Calculated properties

uncovered wz-ZnO(101̄0) slab, gain peak (mostly the Mo-O stretch of O bonded to Mo) in the infrared difference spectrum (after less before, reacting groups only, field normal to the surface, 20 cm-1 line width) of the step MoO2Cl2 → MoO2Cl* + Cl*, 1.3 nm² cell
functional: r2SCAN+rVV10
remark: not checked against measurements; the product may have lower forms
infrared intensity gained (per cell, as that of one line of the same height): 58 km/mol

reaction Ni(EtCp)2* → Ni(cyclo[C(CHCH3)CHCHCHCH])(EtCp)* + H* on Ni/Si-terminated NiSi(111) precovered with 5.2 Cl per nm², 1.54 nm² cell
functional: optB88-vdW//rev-vdW-DF2
remark: the same calculation in rev-vdW-DF2 missed its lab check on clean surfaces' barriers; the layer rearranges into a higher form than its reference, and a lower one may exist; the search may have missed a lower arrangement of the layer
activation barrier from the adsorbed reactant: 0.81 eV
energy of the transition state less that on the clean surface, both relative to the gas: 0.52 eV

As₂Se₃ with an amorphous structure, reaction As-As + HF → As-F + H-As of one molecule with one As-As bond, lowest found in a search over such bonds
functional: rev-vdW-DF2 on r2SCAN+rVV10 geometries
remark: barely checked against measurements; a learned potential made the glass; probably about 0.2 eV too low, to judge by coupled cluster on molecules
transition-state energy (relative to the free gas and the empty glass): 0.73 eV

CdTe (F4̄3m), in shear on (001) along [100], other stresses relaxed
functional: HSE06 on r2SCAN geometries
remark: on a coarse k-mesh that may miss the band edges
band gap (at r2SCAN's highest stress): 0.34 eV

vapor-phase oxidative addition (OA) step Pt(PF₃)₃ + CH₄ → PtH(CH₃)(PF₃)₃
functional: transition-state theory with Eckart tunneling on PW6B95-D3(BJ)//ωB97X-D3(BJ)
remark: the same calculation in ωB97M-V missed its lab check on rates; may be far slower at low pressure
log10 of the rate constant in cm³ molecule⁻¹ s⁻¹ (100 °C, high-pressure limit): -33.1
log10 of the rate constant in cm³ molecule⁻¹ s⁻¹ (200 °C, high-pressure limit): -28.8
log10 of the rate constant in cm³ molecule⁻¹ s⁻¹ (300 °C, high-pressure limit): -26.0
log10 of the rate constant in cm³ molecule⁻¹ s⁻¹ (400 °C, high-pressure limit): -24.0

hydroxylated monoclinic HfO₂(001) surface (7.6 bridging OH/nm²), surface O atom (bonded to 2 Hf; accepting an H bond from N; 0.1 Å below the adsorbate-free surface's top heavy atom) beside reacted Zr(NMe2)4 (turned into C8H26N4Zr (with H2 from the slab, on O)), coverage 0.95 per nm²
functional: r2SCAN on r2SCAN+rVV10 geometries
remark: other products may be lower
Bader charge of O (ground state): -1.27 e
Bader charge of O (with the core hole, counting its charge): -0.77 e

the reaction CH3CH2I* → C2H5* + I* on Ru(0001) precovered with 3.1 Me-amd per nm², 1.59 nm² cell, Me-amd: N,N'-dimethylacetamidinate
functional: r2SCAN+rVV10//rev-vdW-DF2
remark: the same calculation in rev-vdW-DF2 missed its lab check on clean surfaces' barriers
activation barrier from the adsorbed reactant: 0.30 eV
reverse activation barrier from the separately adsorbed products: 1.69 eV

AlN(101̄0) with one NH₂ on each surface Al atom and one H on each surface N atom, surface N atom (bonded to 3 H and Al; donating 2 H bonds to Cl, donating an H bond to N; 0.1 Å above the adsorbate-free surface's top heavy atom) beside the adsorbed product of the step N-H* + TiCl4 → N-TiCl3* + HCl, coverage 1.08 per nm²
functional: HSE06 ΔSCF on r2SCAN+rVV10 geometries
remark: its lab check passed, but had no case like this; the product may have lower forms
core-level N 1s binding energy (from the vacuum level of the adsorbate-free surface, calibrated to one measured line): 404.14 eV
core-level N 1s binding-energy shift (relative to the substrate's own line): 3.20 eV

bixbyite In₂O₃(111) ALD starting surface with 3.4 bridging hydroxyls (OH) per nm², reaction O-Sn(tBu)(NMe2)2* + H2O → O-Sn(tBu)(NMe2)(OH)* + HNMe2 (co-reactant's ligand exchange; following O-H* + Sn(tBu)(NMe2)3 → O-Sn(tBu)(NMe2)2* + HNMe2; the grafted Sn is bonded to one O of the surface), 1.78 nm² cell
functional: transition-state theory on r2SCAN+rVV10
remark: this method missed its lab check on barriers; a higher saddle may lie on the way
log10 of the rate constant of crossing the barrier in s⁻¹ (from the adsorbed state, 300 °C): 3.3
log10 of the rate constant of crossing the barrier in s⁻¹ (from the adsorbed state, 400 °C): 4.6

NH₃-facilitated reaction of water with SiH₃-H that breaks the Si–H bond in aqueous solution, 3 further explicit waters, etchant at 1 mol/L, associative path
functional: LC-ωPBE-D3(BJ)/SMD//B3LYP-D4
remark: this method missed its lab check; rough, as its top isn't a saddle
Gibbs energy barrier at 25 °C (largest rise from the reactants or any minimum reached first): 94.3 kJ/mol
log10 of the Eyring rate per bond in s⁻¹ (25 °C, 1 mol/L of etchant): -3.7

bare MgO(100), F atom (bonded to C, and to Mg of the surface; F-C 1.44 Å, F-surface Mg 2.22 Å; one of 2 alike) of intact adsorbed hexafluorobutadiene, coverage 0.71 per nm²
functional: HSE06 ΔSCF on r2SCAN+rVV10 geometries
remark: its lab check passed, but had no case like this; at best metastable, as a reacted form is lower
core-level F 1s binding energy (from the vacuum level of the adsorbate-free surface, calibrated to one measured line): 691.03 eV

the gas-phase abstraction RuCl2(CO)3 + CH3 → RuCl(CO)3 + CH3Cl
functional: PBE0-D3(BJ)//ωB97X-D3(BJ)
remark: the same calculation in ωB97M-V missed its lab check on transition metals' reaction enthalpies
reaction enthalpy at 298 K: -56.8 kJ/mol